Calculated properties

formula	symmetry	case	functional	remark	result
HfZrTiPtS8	P2/m	-	SOGGA11	-	directionally averaged hole effective mass (harmonic mean) 0.318 m_0; median energy of optical excitations 2.961 eV
rutile SnO2	-	-0.75% (100) biaxial strain	GGA-PBEsol	-	directionally averaged hole effective mass (harmonic mean) 1.459 m_0; energy relative to the unstrained structure 1.189 meV per atom; avg. in-plane stress (+ = tension) -1.926 GPa
Ba2TlPCl2	P-6m2	+4.5% biaxial strain in the (0001) plane, other dimensions held	DFT-LDA	doubtful	directionally averaged hole effective mass (harmonic mean) 0.942 m_0
CTe2	P42/mnm	under an applied pressure of 1.5 GPa	TASK	-	directionally averaged hole effective mass (harmonic mean) 0.396 m_0
LuAuO2	R-3m	-	GGA-PBEsol	-	directionally averaged hole effective mass (harmonic mean) 0.459 m_0; G_Hill 31.44 GPa; E_Hill 87.41 GPa; stiffness matrix element C11 182.8 GPa; stiffness matrix element C12 68.35 GPa
C14H12O8S4	P-1	under uniaxial strain of +2.4% in the [100] direction	rVV10	-	directionally averaged hole effective mass (harmonic mean) 2.160 m_0; energy relative to the unstrained structure 0.230 meV per atom; uniaxial stress σ (positive in tension) 0.330 GPa
C5H5NO3S	P21/c	under an applied pressure of 2 GPa	HSE06+D3(BJ)	doubtful	directionally averaged hole effective mass (harmonic mean) 5.572 m_0
K2PdS2	Cmc21	-	DFT-LDA	doubtful	directionally averaged hole effective mass (harmonic mean) 1.560 m_0